First-principles data

formula	case	functional	remark	result
solid Zn(tmeda)Cl2	molecular crystal, space group P21/c, 4 formula units per primitive cell	r2SCAN+rVV10//rev-vdW-DF2	the same calculation in rev-vdW-DF2 missed its lab check on differences between like compounds; melting and decomposition are ignored	common logarithm of the equilibrium vapor pressure in Pa at 25 °C -6.5; common logarithm of the equilibrium vapor pressure in Pa at 150 °C 0.0; common logarithm of the equilibrium vapor pressure in Pa at 200 °C 1.6; common logarithm of the equilibrium vapor pressure in Pa at 250 °C 2.9; sublimation temperature at 1 Torr vapor pressure 491 K
solid Ga(BH4)(Me)2	molecular crystal, space group P212121, 4 formula units per primitive cell	PBE0-D4//rev-vdW-DF2	the same calculation in rev-vdW-DF2 missed its lab check on differences between like compounds; melting and decomposition are ignored; this method overstates metal-organics' vapor pressures, on average over tenfold	common logarithm of the equilibrium vapor pressure in Pa at -75 °C -1.5; common logarithm of the equilibrium vapor pressure in Pa at -25 °C 1.8; common logarithm of the equilibrium vapor pressure in Pa at 25 °C 3.9; sublimation temperature at 1 Torr vapor pressure 255 K
solid C10H32Si6 (SMILES C[SiH]1[Si](C)(C)[Si](C)(C)[SiH](C)[Si](C)(C)[Si]1(C)C)	molecular crystal, space group P21/c, 2 formula units per primitive cell	PBE0-D4//rev-vdW-DF2	the same calculation in rev-vdW-DF2 missed its lab check on differences between like compounds; melting and decomposition are ignored	common logarithm of the equilibrium vapor pressure in Pa at 25 °C 0.8; common logarithm of the equilibrium vapor pressure in Pa at 50 °C 2.1; common logarithm of the equilibrium vapor pressure in Pa at 100 °C 4.1; common logarithm of the equilibrium vapor pressure in Pa at 150 °C 5.6; sublimation temperature at 1 Torr vapor pressure 324 K
solid Hf2(C6H18N4Si)2(NMe2)4 (C6H18N4Si has SMILES CN(C)[Si]([N-2])(N(C)C)N(C)C)	molecular crystal, space group P21/c, 2 formula units per primitive cell	r2SCAN-D4//rev-vdW-DF2	the same calculation in rev-vdW-DF2 missed its lab check on differences between like compounds; melting and decomposition are ignored; this method overstates metal-organics' vapor pressures, on average over tenfold	common logarithm of the equilibrium vapor pressure in Pa at 25 °C -7.9; common logarithm of the equilibrium vapor pressure in Pa at 175 °C 1.7; common logarithm of the equilibrium vapor pressure in Pa at 225 °C 3.6; common logarithm of the equilibrium vapor pressure in Pa at 275 °C 5.2; sublimation temperature at 1 Torr vapor pressure 457 K